{"formula": "As3 Te1 Y4", "sg": "Pmmm", "case": "I substitutional on Te, substituted fraction x = 1/4", "xc": "r2SCAN", "remark": "doubtful", "substitution energy [eV]": 1.27}
{"formula": "Cu1 O4 S1", "sg": "P4̄2c", "case": "Cl substitutional on O, substituted fraction x = 1/16", "xc": "mBEEF", "remark": "doubtful: it includes the strain energy of another functional's geometry", "substitution energy [eV]": 1.30}
{"formula": "wurtzite MgTe", "sg": "P6₃mc", "case": "Re substitutional on Mg, substituted fraction x = 1/24", "xc": "MACE-MPA-0+D3(BJ) (machine-learned potential)", "substitution energy [eV]": 5.30}
{"formula": "tantalum niobium tungsten silicide Ta₂NbWSi₈", "sg": "P2/m", "case": "vanadium substitutional on Ta (site 2 of 2), substituted fraction x = 1/8", "xc": "PET-OMat-S (machine-learned potential)", "substitution energy [eV]": 0.11}
{"formula": "In6 S1 Se5", "sg": "P3m1", "case": "Cl substitutional on S, substituted fraction x = 1/4", "xc": "HSE06+D3(BJ)", "remark": "doubtful: it includes the strain energy of another functional's geometry", "substitution energy [eV]": 0.94}
{"formula": "strontium scandium iridium germanide Sr₂ScIr₄Ge₃", "sg": "P4̄m2", "case": "In substitutional on Ge (4-fold site), substituted fraction x = 1/12", "xc": "r2SCAN+D3(BJ)-ATM", "substitution energy [eV]": -0.19}
{"formula": "ZnAl₂O₄ spinel", "case": "Se substitutional on Al, substituted fraction x = 1/16", "xc": "PBEsol", "substitution energy [eV]": 9.58}
{"formula": "LaAl2Ge2", "sg": "P-3m1", "case": "Cd substituting for Al, 1 in 12", "xc": "SCAN", "remark": "doubtful: it includes the strain energy of another functional's geometry", "substitution energy [eV]": 0.04}
{"formula": "Mo1 S5 Te3 W3", "sg": "Pm", "case": "As substitutional on S (site 4 of 5), substituted fraction x = 1/10", "xc": "r2SCAN+D3(BJ)", "substitution energy [eV]": 2.08}
{"formula": "InGaO₃ II", "case": "Lu substitutional on In, substituted fraction x = 1/6", "xc": "PBEsol", "substitution energy [eV]": -4.63}
{"formula": "Sr3TaAl2O9", "sg": "P-3m1", "case": "Si substituting for Al, 1 in 6", "xc": "MACE-MPA-0 (machine-learned potential)", "substitution energy [eV]": -1.30}
{"formula": "Br2 Pd1 Se6", "sg": "P1̄", "case": "Cl substitutional on Br, substituted fraction x = 1/6", "xc": "HSE06+D3(BJ)", "remark": "doubtful: it includes the strain energy of another functional's geometry", "substitution energy [eV]": -0.04}